Compound	Symmetry	System	Theory	Remark	Valence band maximum below the vacuum level [eV]
TeS$_2$	C2	isolated sheet, 1L	rev-vdW-DF2	doubtful: it relaxed to a cell whose proportions differ from the given one's by over 8%	5.87
Sn$_4$PtS$_3$Se$_7$	Cm	isolated sheet, 2 monolayers	DFT-r2SCAN	doubtful	6.27
Ba$_2$AuCuAs$_2$	P-6m2	(11-20) slab, thickness t = 8.8 Å	vdW-DF-C09	-	3.10
AgAlO$_2$	-	thin (100)-oriented layer, thickness ~11 Å, Na replacing the outermost Ag atoms	HSE12+SOC	-	6.16
BeZn$_2$SeTe$_2$	P3m1	(11-20) slab, thickness t = 8.2 Å	DFT (LDA)	-	5.68
MgCdTe$_2$	Pmc2$_1$	(110) slab, thickness t = 11.9 Å	DFT-HSE06	-	6.07
Sb$_2$Te$_5$	C2/m	isolated sheet, 1L	r2SCAN+D3(BJ)	-	5.23
Cd3SSeTe	P63mc	(10-10) surface, 3.8 Å film	mBEEF	-	5.56